compound, case, theory, remark, result
F-terminated α-quartz SiO₂(0001) (9.7 F/nm²), "etch step (*O)SiF3 + CF2(g) → SiF3-CF2-*O (CF2 inserting into the Si-O back bond; once the site has reacted with 1 HF), 1.44 nm² surface cell", transition-state theory on HSE06-D3(BJ)//r²SCAN+rVV10 with a ωB97M-V cluster correction, r2SCAN+rVV10 missed its lab check on barriers, log10(r/s⁻¹) for barrier crossing per vacant site from the gas at 1 Torr and 25 °C -23.2; log10(r/s⁻¹) for barrier crossing per vacant site from the gas at 1 Torr and 250 °C -13.1; log10(r/s⁻¹) for barrier crossing per vacant site from the gas at 1 Torr and 600 °C -7.6; log10(k/s⁻¹) for barrier crossing from the adsorbed state at 25 °C -15.5; log10(k/s⁻¹) for barrier crossing from the adsorbed state at 250 °C -4.6
bixbyite dysprosia, "Zr atom occupying a Dy lattice site (Zr_{Dy}), at the 8a Wyckoff position with 6 O nearest neighbours, average distance 2.28 Å", HSE06, a lower state may be missing; this method missed its lab check on levels, ZPL position for hole capture by a center of charge 0 5.08 eV; Franck-Condon shift dFC for capture of a hole by a center of charge 0 1.19 eV; average vibrational quantum for hole capture by a center of charge 0 55 meV; lower-bound estimate of the Huang–Rhys parameter S for hole trapping in charge state 0 21.6; classical barrier ΔEb for non-radiative hole capture in the 0 charge state 3.19 eV; photoluminescence peak energy for radiative recombination of a valence-band hole with the defect in charge state 0 3.89 eV
4H-silicon carbide, "C–vacancy defect pair (C_{Si}–V_{Si}), 4H polytype, charge -2, spin 1, on the hexagonal site of Si and the quasi-cubic site of Si, about C1 symmetry, nucleus: Si with 4 C at 1.83 to 1.93 Å, 3.53 Å from the atom with the most spin", r²SCAN on HSE06 geometries, the isotropic part lacks core polarization, isotropic hyperfine constant a(²⁹Si) 14.7 MHz; axial component b of the ²⁹Si hyperfine tensor (A∥ = a + 2b) 0.21 MHz
"Ru(0001), with a full layer of H in fcc hollows", "F atom (in C2H2F3O2; bonded to C; one of 3 alike) of reacted CF3COOH (turned into C2H2F3O2 (with H from the slab, on Ru)), coverage 0.99 per nm²", PBEsol ΔSCF on r²SCAN+rVV10 geometries, "its lab check passed, but had no case like this; other products may be lower", binding energy Eb of the fluorine 1s level with respect to the Fermi energy after calibration to one experimental line 687.70 eV